Crystal, Space group, Theory, Density of states N(E) averaged over approximately EF ± 0.2 eV [states/eV per atom]
orthorhombic Y2Ir2In, "Immm, orthorhombic", mBEEF, 0.677
trigonal CuAsSe, "P-3m1, trigonal", OFR2, 0.298